First-principles data

Y4Fe4InGa (C2/m); optB86b-vdW (remark: doubtful: it includes the strain energy of another functional's geometry); formation energy: -0.26 eV per atom
orthorhombic Ti3Ni4Ge2Sn2 (No. 71); PBEsol; formation energy: -0.42 eV per atom
monoclinic IrPt3Si4 (No. 6); PBEsol; formation energy: -0.77 eV per atom
ZrW2 (P63/mmc); PET-OMat-S (machine-learned potential); formation energy: -0.12 eV per atom
rhombohedral Sr2P (No. 166); r²SCAN; formation energy: -1.02 eV per atom
orthorhombic PdAu4Al (No. 38); SevenNet-0 (machine-learned potential) (remark: doubtful: it relaxed to a cell whose proportions differ from the given one's by over 8%); formation energy: -0.28 eV per atom
rhombohedral Ba2Sr2IrS6 (No. 155); MACE-MPA-0 (machine-learned potential); formation energy: -1.54 eV per atom
monoclinic V2MnSn3Si3 (No. 5); PET-OMat-S (machine-learned potential); formation energy: 0.11 eV per atom